r²SCAN predicts that V5Se2S6 (C2/m) has a total magnetic moment per atom of 0.7 μB per atom.
r²SCAN gives GaFe4GeTe3 (P-3m1) (remark: the magnetic order is undecided) a total magnetic moment per atom of 0.0 μB per atom.
PBE0 gives AlFeBP3O12 (P-3) (remark: the magnetic order is undecided) a total magnetic moment per atom of 0.0 μB per atom.
HSE06+D3 predicts that PbSbS2F (C2/m) has a total magnetic moment per atom of 0.0 μB per atom.
r²SCAN gives NaK2PO4 (Pnma) a total magnetic moment per atom of 0.0 μB per atom.
r²SCAN+rVV10 predicts that RuZrRhTmTe2 (R3m) (remark: 4f moments left out) has a total magnetic moment per atom of 0.0 μB per atom.
r²SCANh gives Ga4Au3NaS8 (C2) a total magnetic moment per atom of 0.0 μB per atom.
r²SCAN gives double perovskite bismuth iron chromium oxide a total magnetic moment per atom of 0.2 μB per atom.